Computed values

According to r2SCAN-D4/SMD//B3LYP-D4, Ga–N bond cleavage in GaCl2(H2O)-NHGa(OH)2(H2O) (a cluster model of GaN) by F⁻ in aqueous solution (plus 3 explicit H2O, etchant conc. 1 M, route beginning with attachment of the incoming group to the metal) (remark: this method missed its lab check; the metal has fewer neighbors than in many solids, so may react far more easily than its film; the metal may hold too few waters; ωB97M-V's barriers on metals are below measured ones; forms with a further bridge, which can be much lower, were left out) has a Gibbs energy barrier at 25 °C (largest rise from the reactants or any minimum reached first) of 51.7 kJ/mol and a log10 of the Eyring rate per bond in s⁻¹ (25 °C, 1 mol/L of etchant) of 3.7.
According to LC-ωPBE-D3(BJ)/SMD//B3LYP-D4, the aqueous oxidation of the Ge-Sn bond of GeH2(OH)-SnH3 (a cluster model of GeSn) by H2O2 (3 further explicit waters, etchant at 1 mol/L, an alternative to the lowest path found, one-step oxidation) (remark: this method missed its lab check) has a Gibbs energy barrier at 25 °C (largest rise from the reactants or any minimum reached first) of 158.0 kJ/mol.
At the PBE0-D3(BJ)/SMD//B3LYP-D4 level, NH4⁺-assisted Ge–Si cleavage by aqueous HF2⁻ in the GeH(OH)2-SiH3 model of SiGe (3 additional explicit water molecules, 1 M preassociated etchant, alternative associative pathway, not the lowest path found) (remark: this method missed its lab check; rough, as a constrained structure stands in for a saddle; ωB97M-V's barriers for Ge and SiGe are far above those from measured etch rates) shows a Gibbs energy barrier at 25 °C (largest rise from the reactants or any minimum reached first) of 151.2 kJ/mol.
According to r2SCAN-D4/SMD//B3LYP-D4, the aqueous oxidation of the Si-Si bond of SiH2(NH2)-SiH3 (a cluster model of silicon-rich nitride) by H2O2 (3 further explicit waters, etchant at 1 mol/L, an alternative to the lowest path found, multistep oxidation) (remark: this method missed its lab check; rough, as a constrained structure stands in for a saddle) has a Gibbs energy barrier at 25 °C (largest rise from the reactants or any minimum reached first) of 65.4 kJ/mol.